Calculated properties

According to r²SCAN+D3(BJ), C3H6N8 in P-1 (at 2 GPa) has a unit cell dimension a of 6.002 Å, a b of 6.833 Å, a c lattice constant of 7.773 Å, a D_calc of 1.945 g/cm^3, a mean NN distance of 1.165 Å and a smallest first-neighbour distance of carbon of 1.305 Å.
At the vdW-DF-C09 level, CsPbSb in P6_3mc shows a bulk modulus B0 of 23 GPa.